compound  case  theory  remark  result
unsupported (110) slab of rutile GeO2 (space group P42/mnm) containing 4 cation layers  2×1 in-plane cell, uptake of 4 HF per face per 36 Å²  r2SCAN+rVV10  not checked against measurements; some molecules are loosely bound and turn easily; sensitive to the arrangement of H  absolute value of the vacuum-level discontinuity across the film 0.01 eV; ionization energy shift with respect to the bare film (referenced to the bulk band edge, average of both faces) -0.05 eV
free-standing 6-cation-layer (01-11) slab of hexagonal P-3m1 La2O3  indexed using lattice parameters 3.9, 3.9 and 6.1 Å, 2×1 simulation cell, 3 HF per 55 Å² added to each of the two surfaces  r2SCAN on r2SCAN+rVV10 geometries  not checked against measurements; sensitive to the arrangement of H  absolute value of the vacuum-level discontinuity across the film 0.01 eV
(010)-oriented freestanding β-Ga2O3 (C2/m) film 7 cation layers thick  Miller indices referred to a 12.2 × 3.0 × 5.8 Å cell, clean surface  r2SCAN+rVV10  not checked against measurements  absolute value of the vacuum-level discontinuity across the film 0.00 eV
freestanding (100)-oriented cubic fluorite CeO2 (Fm-3m) film 6 cation layers thick  29 Å² surface cell, 1 HF added to each of the top and bottom faces  r2SCAN+rVV10  not checked against measurements; sensitive to the arrangement of H  absolute value of the vacuum-level discontinuity across the film 0.00 eV; ionization energy shift with respect to the bare film (referenced to the bulk band edge, average of both faces) 0.06 eV
unsupported orthorhombic TiO2(001) film (α-PbO2 type, Pbcn, 6 cation layers)  indexed using lattice parameters 4.5, 5.5 and 4.9 Å, 2×1 simulation cell, 2 HF per 50 Å² added to each of the two surfaces  PBEsol on r2SCAN+rVV10 geometries  not checked against measurements; sensitive to the arrangement of H  absolute value of the vacuum-level discontinuity across the film 0.00 eV
unsupported (110) nanosheet of 10 cation layers taken from cubic rock-salt AlN (Fm-3m)  2×2 in-plane cell, uptake of 5 H2O per face per 46 Å²  r2SCAN+rVV10  not checked against measurements; some molecules are loosely bound and turn easily; sensitive to the arrangement of H  absolute value of the vacuum-level discontinuity across the film 0.00 eV; ionization energy shift with respect to the bare film (referenced to the bulk band edge, average of both faces) -2.57 eV